We ran PET-MAD-S 1.6 (machine-learned potential) on Nb5Ni in Cmmm (pressurized to 5 GPa) (remark: without LO-TO splitting) and found that its maximum zone-center phonon frequency (no LO-TO splitting) is 243 cm^-1.